Calculated properties

compound; symmetry; system; method; net spin within the atom's Voronoi cell [electrons]; N_d↑ − N_d↓ in the atom's PAW sphere [electrons]
monoclinic HfO2; P21/c; W on Hf's site next to a vacancy of Hf, charge -3, spin 1/2, about C1 symmetry, nucleus: Hf with 7 O at 2.06 to 2.25 Å, 3.48 Å from the atom with the most spin; HSE06; 0.002; 0.002